When Sr4NbSb3O14 [Cm] is calculated with HSE06 (remark: doubtful: it includes the strain energy of another functional's geometry), the mixing energy relative to Sr2Nb2O7 and Sr2Sb2O7 in the Cmc21 structure is -6.255 meV/atom.